compound	symmetry	case	theory	remark	result	expt.
(010)-oriented HfWO4 surface	#65	10.5-Å-thick slab	DFT (LDA)	-	E_vac − E_F 3.70 eV	-
ScCoTe	F-43m	(110) surface, 8.4 Å film	RPBE	-	ionisation energy 3.40 eV	-
SrCu2Ge2	#139	V(Ge)[0], cell size N_atoms = 25	DFT-PBEsol	-	mean outward displacement of first-shell atoms from the defect site 0.314 Å; displacement d_max of the most displaced host atom 0.397 Å	-
(10-10)-oriented Mg2SnS3 surface	#164	13.1-Å-thick slab	HSE06@PBE	-	conduction band minimum below the vacuum level 2.98 eV	-
SnP3	R-3m	neutral P interstitial, 32-atom cell, P-rich	DFT (r2SCAN)	doubtful: it includes the strain energy of another functional's geometry	formation enthalpy 2.04 eV	-
antifluorite Na2S	Fm-3m	neutral S vacancy, 48-atom cell, Na-rich	PET-OMat-S (machine-learned potential)	-	formation enthalpy 0.78 eV	-
ordered Hf0.5Ti1.5N	#38	Sn(Ti) (site 2 of 2), 16.7% Sn substitution	LAK	-	near-Fermi-level density of states (DOS, window half-width ≈ 0.4 eV) 0.464 states/eV per atom	-
ordered Ga1.5Al0.5O3	#8	V(Ga)[0] (site 1 of 3), cell size N_atoms = 30	DFT-PBE	-	total spin magnetic moment of the cell 2.999 μ_B; highest spin magnetic moment among all atomic sites 0.419 μ_B	-
WMo2CrN4	#164	Mn(Cr), 1 in every 4 substituted	MACE-MPA-0 (machine-learned potential)	-	ΔE_sub -0.04 eV	-
Ni3Sn	P63/mmc	neutral Sn vacancy, 24-atom cell	DFT-PBEsol	doubtful	total spin magnetic moment of the cell 0.544 μ_B	-
ordered Ga0.6Al0.4N	#8	-	DFT-PBEsol	-	lattice parameter a 10.44 Å; b lattice parameter 3.149 Å; c-axis length 7.710 Å	-
Ta2WMoC4	#38	V(Ta)[0] (site 1 of 2), cell size N_atoms = 24	DFT-PBE	-	near-Fermi-level density of states (DOS, window half-width ≈ 0.4 eV) 0.418 states/eV per atom	-
LiPt6Cd	#123	Ni(Cd), 1 in every 4 substituted	PET-OMat-S (machine-learned potential)	-	ΔE_sub 0.49 eV	-
YSeH	#187	N(Se), 1 in every 8 substituted	r2SCAN+rVV10	doubtful: the moment doesn't fit the electron count, so bands are partly filled on this k-mesh	total spin magnetic moment of the cell 0.778 μ_B; highest spin magnetic moment among all atomic sites 0.470 μ_B	-
InTe (indium monotelluride)	#140	(101) face, 5.4-Å-thick slab	SevenNet-l3i5 (machine-learned potential)	-	surface energy per unit area 0.10 J/m2	-
ordered GaAs0.2Sb0.8	#82	-	DFT-PBEsol	-	softest optical mode frequency at q = 0 (negative if unstable) 67.68 cm-1	-
SiS2 (silicon disulfide)	-	(110) slab, slab thickness of about 10 Å	HSE06@PBE	-	computed VBM–CBM gap 3.57 eV	-
ordered Ga0.75Al0.25As	#8	-	DFT-PBE	-	computed widest gap in the density of states around E_F 0.435 eV; computed energy separation between the highest filled and lowest empty states 0.435 eV	Ga0.75Al0.25As (alloy, F-43m): band gap = 1.81 eV (film, 300 K, direct, reflectivity)
(100)-oriented TiFe3Co2 surface	#65	6.0-Å-thick slab	AM05	doubtful	near-Fermi-level density of states (DOS, window half-width ≈ 0.2 eV) 0.922 states/eV per atom; spin polarization around the Fermi energy -54.13 %; highest spin magnetic moment among all atomic sites 2.563 μ_B	-
Ga2AlP2As	#156	-	SevenNet-0 (machine-learned potential)	-	B_0 74 GPa	-
(10-10)-oriented δ′-niobium nitride surface	-	5.1-Å-thick slab	MACE-MPA-0 (machine-learned potential)	-	surface energy per unit area 1.82 J/m2	-
Si4GeC3	#215	-	DFT-PBE	-	B_0 153 GPa	-
Cd2Zn8Te3S3Se4	#6	-	PET-OMat-S (machine-learned potential)	-	B_0 51 GPa	-
MgZn2O3	#156	Cu(Mg) (site 2 of 2), 1 in every 6 substituted	HSEsol	-	computed energy separation between the highest filled and lowest empty states 2.618 eV; total spin magnetic moment of the cell 1 μ_B; highest spin magnetic moment among all atomic sites 0.772 μ_B	-
ordered Mg0.5Zn0.5O	#166	V(O)[0] (next to 6 Zn), 32-atom supercell, referenced to the pure elements	WC	doubtful: it includes the strain energy of another functional's geometry	formation enthalpy 5.03 eV	-
(10-10)-oriented Tl2As2TiS6 surface	#147	17.2-Å-thick slab	MACE-MPA-0 (machine-learned potential)	-	surface energy per unit area 0.20 J/m2	-
Si2GeSn	P3m1	(11-20) surface, 4.1 Å film, hydrogen-capped	DFT-PBEsol	-	slab thickness between the outermost non-H nuclei 2.129 Å; shortest distance between non-H atoms 2.378 Å	-
(100)-oriented ordered Ta0.5Nb0.5P surface	#44	5.0-Å-thick slab	DFT-PBE	-	E_vac − E_F 4.64 eV	-
(10-11)-oriented Au2In3Sn surface	#166	4.0-Å-thick slab	DFT-PBEsol	-	near-Fermi-level density of states (DOS, window half-width ≈ 0.2 eV) 0.593 states/eV per atom	-
(110)-oriented CuPt surface	#123	5.9-Å-thick slab	DFT-PBE	-	surface energy per unit area 1.74 J/m2	-
ordered Sc0.5Ga0.5N	#166	V(Ga)[0], 28-atom supercell, referenced to the pure elements	PET-OMat-S (machine-learned potential)	-	formation enthalpy 4.96 eV	-
VMoCo2Si2	#115	-	AM05	doubtful: it includes the strain energy of another functional's geometry	energy of mixing ΔE_mix (reference states: VCoSi and MoCoSi, both in space group F-43m) -7.693 meV per atom	-